Crystal	System	Method	Remark	Result
interstitial H near the interface of amorphous HfO2 on amorphous InGaZn4O7	0.5 Å into the amorphous InGaZn4O7 from interface 2, bonded to 1 O at charge +1, bonded to 2 Zn at charge -1	HISS	one site in one model; one charge is only metastable; the glass itself may hold the carrier; its depth differs with its charge; the same calculation in HSE06 missed its lab check	+1/-1 CTL referenced to the VBM of amorphous InGaZn4O7 3.85 eV
a-Al2O3/a-InGaZn4O7 interface with a nearby oxygen vacancy	0.4 Å into the amorphous Al2O3 from interface 2	HSE06	one site in one model; a metastable level; this method missed its lab check	+1/0 CTL referenced to the VBM of amorphous InGaZn4O7 2.21 eV